## Ca5 Pb3 (P63/mcm)
HSE06 results
remark: doubtful: it includes the strain energy of another functional's geometry
heat of formation: -0.6 eV per atom